DFT results

As measured, GaTi2N (P63/mmc) has a bulk modulus of 189 GPa (hexagonal, fit to compression data up to about 50 GPa). Calculations on GaTi2N MAX phase with PBEsol, Reuss's bound at 300 K, on the crystal relaxed again in that yield a bulk modulus K of 164 GPa.